First-principles data

harmonic transition-state theory on r2SCAN+rVV10//rev-vdW-DF2 predicts that the reaction Ru(CH2CHCHCH2)(PhEt)* → Ru(PhEt)* + CH2CHCHCH2* on Ru(0001) precovered with 1.3 PhEt per nm² (1.59 nm² cell, PhEt: ethylbenzene) (remark: the same calculation in rev-vdW-DF2 missed its lab check on clean surfaces' barriers; an adsorbate's ring lies on the surface, and has nearly left its metal; the barrier may be far too high, as the path may not begin at the reactant's lowest pose; DFT didn't follow the whole path; may be too fast, as any rise to the separated fragments isn't counted) has a log10 of the forward rate constant in s⁻¹ (200 °C) of 7.6, a log10 of the forward rate constant in s⁻¹ (300 °C) of 8.4 and a log10 of the forward rate constant in s⁻¹ (400 °C) of 9.0.
harmonic transition-state theory on optB88-vdW//rev-vdW-DF2 predicts that *CH₃C + *O → *CH₂C + *OH on Rh(100) (remark: the same calculation in rev-vdW-DF2 missed its lab check on barriers) has a log10 of the forward rate constant in s⁻¹ (200 °C, per site at unit coverages) of -1.4, a log10 of the forward rate constant in s⁻¹ (300 °C, per site at unit coverages) of 0.9, a log10 of the forward rate constant in s⁻¹ (400 °C, per site at unit coverages) of 2.5 and a log10 of the backward rate constant in s⁻¹ (300 °C, per site at unit coverages) of 3.0.
harmonic transition-state theory on RPBE//rev-vdW-DF2 gives CHCHCCHO* → CHCHCCH* + O* on Ir(100) (remark: the barrier may be too low, as DFT didn't follow the whole path) a log10 of the forward rate constant in s⁻¹ (200 °C) of 2.2, a log10 of the forward rate constant in s⁻¹ (300 °C) of 4.2, a log10 of the forward rate constant in s⁻¹ (400 °C) of 5.5 and a log10 of the backward rate constant in s⁻¹ (300 °C, per site at unit coverages) of 3.0.
harmonic transition-state theory on RPBE//rev-vdW-DF2 predicts that the elementary step *Al(CH₃CH(CH₂)CH₃)3F → *Al(CH₃CH(CH₂)CH₃)3 + *F over the Al-terminated RuAl (100) facet (remark: only an estimate, as no saddle converged) has a log10 of the forward rate constant in s⁻¹ (200 °C) of 6.9, a log10 of the forward rate constant in s⁻¹ (300 °C) of 8.0 and a log10 of the forward rate constant in s⁻¹ (400 °C) of 8.8.
harmonic transition-state theory on optB88-vdW//rev-vdW-DF2 predicts that MoOF₄* dissociation to MoOF₃* + F* on CO/Mo(110) with 10.7 CO species/nm² (1.12 nm² cell) (remark: the same calculation in rev-vdW-DF2 missed its lab check on clean surfaces' barriers; a ligand has nearly left the adsorbed molecule; may be too fast, as any rise to the separated fragments isn't counted) has a log10 of the forward rate constant in s⁻¹ (200 °C) of 8.5, a log10 of the forward rate constant in s⁻¹ (300 °C) of 9.3 and a log10 of the forward rate constant in s⁻¹ (400 °C) of 9.8.
harmonic transition-state theory on optB88-vdW//rev-vdW-DF2 predicts that the reaction Al(N(CH3)2)(Me-amd)* → Al(N(CH3)2)* + Me-amd* on Al/Cu-terminated θ-CuAl2(101) (Me-amd: N,N'-dimethylacetamidinate) (remark: the same calculation in rev-vdW-DF2 missed its lab check on barriers; the saddle has no imaginary mode on a rigid slab) has a log10 of the forward rate constant in s⁻¹ (200 °C) of 0.0, a log10 of the forward rate constant in s⁻¹ (300 °C) of 1.9, a log10 of the forward rate constant in s⁻¹ (400 °C) of 3.2 and a log10 of the backward rate constant in s⁻¹ (300 °C, per site at unit coverages) of 7.6.
harmonic transition-state theory on rev-vdW-DF2 gives the Si₂H₆* → 2 SiH₃* step on the Si-terminated CoSi₂(111) surface at a precoverage of 6.3 CH₂CHCH₂ per nm² (1.12 nm² cell) (remark: this method missed its lab check on clean surfaces' barriers; the surface itself rearranges; the search may have missed a lower arrangement of the layer; no saddle, and the path may rise further) a log10 of the forward rate constant in s⁻¹ (200 °C) of -15.8, a log10 of the forward rate constant in s⁻¹ (300 °C) of -10.6, a log10 of the forward rate constant in s⁻¹ (400 °C) of -6.8 and a log10 of the reaction probability per collision from the gas (300 °C, if the layer doesn't block it) of -22.4.